Crystal & Case & Theory & Remark & Result \\
\hline
amorphous indium gallium zinc oxide (In:Ga:Zn = 3:2:1 in atomic ratio) with interstitial oxygen & at a site where it rests at charge 0 as a peroxide ion, with O bonded to Ga at 1.93 Å, In at 2.28 Å, and O bonded to In at 2.25 Å, Fermi level at the conduction band minimum, against ½O2 & DFT-r2SCAN & a learned potential made the glass; not checked against measurements, and a related check on crystals missed; one site in one model; includes a lasting rearrangement of the glass & energy required to form the defect in charge state 0 0.51 eV \\
Cl_O in amorphous Ga-Zn oxide (Ga:Zn = 5:1) & relative to half a molecule each of Cl2 and O2, electron chemical potential at the CBM, O site originally bonded to Ga at 1.87, 1.93 and 1.95 Å & HISS & a learned potential made the glass; not checked against measurements; one site in one model; includes a lasting rearrangement of the glass & energy required to form the defect in charge state +1 3.87 eV; energy required to form the defect in charge state -1 3.30 eV \\
BO(ads) on NbSi2(10-12) with Si termination & - & rev-vdW-DF2 & this method missed its lab check & formation energy E_f with respect to gaseous BH3, H2O and H2 -1.96 eV \\
RhH(PF3)3 adsorbed on Rh(111) with an P precoverage of 5.1 nm⁻² & supercell area of 1.57 nm² & optB88-vdW//rev-vdW-DF2 & the same calculation in rev-vdW-DF2 missed its lab check on clean surfaces & E_f (vs. Rh(s), HF(g), PH3(g), H2(g)) -7.30 eV; change in adsorption energy relative to the clean surface (positive = weaker binding) 1.11 eV \\